First-principles data

Ga3Te2S in Cm by optB86b-vdW → calculated band gap of a free layer 1.82 eV
Pb2Bi2O4Te in I4/mmm, orbitals: Bi O Pb Te by r2SCAN+rVV10 → calculated band gap of a free layer 0.56 eV